Simulation summary

Within TM, GaB4P5 (No. 160) is found to have a formation energy of -0.23 eV per atom. Within PET-OMat-S (machine-learned potential), PdGa3 (Cmcm) is found to have a formation energy of -0.25 eV per atom. Within PET-OMat-S (machine-learned potential), AuInAg2 (No. 123) is found to have a formation energy of -0.03 eV per atom. Sc3SbSe2Te4 (No. 160) was studied in SevenNet-l3i5+D3(BJ) (machine-learned potential), where its formation energy equals -1.07 eV per atom. Within PET-OMat-S (machine-learned potential), YCuMnGe2 (No. 119) is found to have a formation energy of -0.48 eV per atom. Within SevenNet-0 (machine-learned potential), NaNbF6 (Fm-3m) is found to have a formation energy of -3.04 eV per atom. Within r2SCAN, InAgSn8 (No. 21) is found to have a formation energy of 0.16 eV per atom. Hf2PtS4Se2 (No. 156) was studied in rVV10, where its formation energy equals -1.19 eV per atom. Au2Al2SeS3 (C2) was studied in optB88-vdW, where its formation energy equals -0.74 eV per atom. Within GAM, Nb4VCrMn6 (No. 139) is found to have a formation energy of 0.20 eV per atom. Within SevenNet-l3i5 (machine-learned potential), CoNi2CuAl4 (No. 47) is found to have a formation energy of -0.56 eV per atom. Within PBEsol, SrAl2S2Se2 (No. 66) is found to have a formation energy of -1.37 eV per atom. Within r2SCAN, TaNb5Ru2 (No. 139) is found to have a formation energy of -0.23 eV per atom. Tl3TaTe4 (No. 217) was studied in PET-OMat-S (machine-learned potential), where its formation energy equals -0.32 eV per atom. WMoTiC3 (P-6) was studied in RPA@PBEsol (remark: doubtful: it includes the strain energy of another functional's geometry), where its formation energy equals -0.12 eV per atom. WO3 (No. 57) was studied in r2SCAN, where its formation energy equals -2.31 eV per atom. As measured, WO3 (P21/c) has a formation enthalpy of -201.45 kcal/mol (298 K, yellow form). hexagonal TaSi2 was studied in optB88-vdW, where its formation energy equals -0.32 eV per atom. Experiment gives TaSi2 (P6422) a formation enthalpy of -119.2 kJ/mol (298 K). Within r2SCAN, Cs2TeO4 (No. 121) is found to have a formation energy of -1.47 eV per atom. Ti5AgAl4 (P4/mmm) was studied in r2SCAN, where its formation energy equals -0.36 eV per atom. Within PBEsol, YNi4Al (No. 65) is found to have a formation energy of -0.52 eV per atom. Within PBEsol, LiBrF2 (No. 166) is found to have a formation energy of -1.72 eV per atom. Ag4Br3I (No. 121) was studied in r2SCAN, where its formation energy equals -0.49 eV per atom. Within PET-MAD-S 1.6 (machine-learned potential), ScTaAu8 (No. 83) is found to have a formation energy of -0.31 eV per atom. Ga4In2N2Sb3As (No. 1) was studied in vdW-DF3-opt2 (remark: doubtful: it includes the strain energy of another functional's geometry), where its formation energy equals -0.08 eV per atom. Within HSE06, LiLaS2 (No. 166) is found to have a formation energy of -2.00 eV per atom. Sr2Cu2HfSe5 (No. 12) was studied in r2SCAN, where its formation energy equals -1.46 eV per atom. YAlCO (No. 186) was studied in HSE06, where its formation energy equals -1.78 eV per atom. Within HSE06, NbRhZn (No. 107) (remark: doubtful: it includes the strain energy of another functional's geometry) is found to have a formation energy of -0.39 eV per atom. Within r2SCAN, LaRhAsO (No. 129) is found to have a formation energy of -2.17 eV per atom. SrCdIn2Sn (No. 107) was studied in r²SCAN+rVV10 (remark: doubtful: it includes the strain energy of another functional's geometry), where its formation energy equals -0.38 eV per atom. Within r2SCAN, BaSr5Zr6O18 (No. 187) is found to have a formation energy of -3.48 eV per atom. Ag2InSn (Amm2) was studied in optB86b-vdW (remark: doubtful: it includes the strain energy of another functional's geometry), where its formation energy equals 0.00 eV per atom.